First-principles data

According to HSE06+rVV10 on r2SCAN+rVV10 geometries, one Pd atom on free-standing monolayer h-BN with a single B vacancy, at 2% biaxial tension (remark: the same calculation in r2SCAN+rVV10 missed its lab check) has an E_sheet + E_free atom − E_sheet+atom at the most stable site of 5.52 eV, a relative energy of the permeation transition state (reference: isolated atom) of -4.15 eV, a ΔE_min (ref. adatom on pristine sheet) of -4.44 eV and an energy change from an adatom on the pristine sheet to the transition state for crossing the sheet of -3.07 eV.
According to HSE06+rVV10 on r2SCAN+rVV10 geometries, one yttrium atom on an unsupported 1T-TiS2 monolayer with two sulfur vacancies, one on each side, at the closest possible distance (remark: the same calculation in r2SCAN+rVV10 missed its lab check; includes a lasting relaxation of the sheet; the empty opening is metastable) has an E_sheet + E_free atom − E_sheet+atom at the most stable site of 6.06 eV, a relative energy of the permeation transition state (reference: isolated atom) of -5.02 eV, a ΔE_min (ref. adatom on pristine sheet) of 0.11 eV and an energy change from an adatom on the pristine sheet to the transition state for crossing the sheet of 1.16 eV.
At the r2SCAN meta-GGA level, a pair of substitutional titanium (replacing aluminum) and interstitial hydrogen atoms in tetragonal copper dialuminide (CuAl2) (I4/mcm) (θ phase, 96-atom host supercell) (remark: not checked against measurements; the interaction reaches far, so further shells and periodic images may matter) shows a binding energy of the lowest-energy configuration found (positive = attractive) of 0.172 eV.
At the PBEsol on rescaled r2SCAN geometries level, a pair of substitutional titanium (replacing aluminum) and interstitial hydrogen atoms in cubic aluminium (Al) (Fm-3m) (108-site cell, d_pair = 1.79 Å, 4 host neighbors in common, CN(H–Al) = 5) (remark: not checked against measurements; takes r2SCAN's k-mesh correction, which is too large for this functional) shows a binding energy (positive for attraction) of 0.322 eV.